Within PBEsol, Nb2S8TiV (space group Cm) is found to have a lattice constant a of 14.30 Å, a lattice constant b of 4.798 Å, a lattice constant c of 7.630 Å, a density of 3.621 g/cm³, a mean distance to the nearest neighbour of 2.309 Å and a β of the conventional cell of 108.6 °. ZrPt3Se8 (space group P2/m) (-0.8% biaxial strain in the (001) plane) was studied in vdW-DF (remark: doubtful: it relaxed to a cell whose proportions differ from the given one's by over 8%), where its energy relative to the unstrained cell equals 1.250 meV/atom and its mean in-plane stress, positive in tension equals -0.907 GPa. Al3Zr4 (space group P6/mmm) (+1.2% equibiaxial strain in (0001)) was studied in PBE, where its volume equals 20.1 Å³/atom. Hg4SSe2Te (space group P3m1) was studied in PBEsol, where its volume equals 29.3 Å³/atom. Ga2NP (space group P-4m2) (at p = 2 GPa) was studied in WC, where its lowest optical phonon at the zone centre (negative if imaginary) equals 120.1 cm⁻¹. Within PET-OMAD-S (machine-learned potential), CHfNTi (space group R3m) is found to have a volume of 10.7 Å³/atom. Ir3Rh (space group C2/m) (+3.38% shear strain between [100] and [010]) was studied in PBEsol, where its mean distance to the nearest neighbour equals 2.663 Å, its shortest distance from Rh to its first shell of neighbours equals 2.676 Å and its longest distance from Rh to its first shell of neighbours equals 2.750 Å. Within rev-vdW-DF2, CrPtTe4 (space group P2/m) is found to have a formation energy of -0.24 eV/atom.